First-principles data

| formula | space group | method | reflectance at 450 nm [%] | reflectance at 550 nm [%] | reflectance at 633 nm [%] | reflectance at 650 nm [%] |
|---|---|---|---|---|---|---|
| V6CP2 | C2/m | r²SCAN | 54 | 56 | 58 | 58 |
| MgRuGe | Pnma | r²SCAN | 42 | 48 | 53 | 54 |
| Sc2Pt4GaSn | No. 38 | r²SCAN | 45 | 48 | 54 | 54 |
| Zr2AgIn | I4/mmm | r²SCAN | 48 | 45 | 46 | 47 |
| CuAu6Zn2 | C2/m | r²SCAN | 50 | 71 | 87 | 88 |
| Mg4Pt2In3 | No. 12 | r²SCAN | 61 | 64 | 67 | 68 |
| Sr5Ag4Zn | P4/mmm | r²SCAN | 51 | 42 | 41 | 41 |
| Mn2CoAl | No. 216 | r²SCAN | 48 | 53 | 54 | 55 |
| ScZr5 | No. 65 | r²SCAN | 51 | 54 | 59 | 60 |
| K3Hg4 | Immm | r²SCAN | 26 | 24 | 42 | 47 |
| LaPt2Cu | No. 166 | r²SCAN | 50 | 59 | 52 | 50 |
| Sc4MgPd3 | No. 123 | r²SCAN | 33 | 36 | 46 | 49 |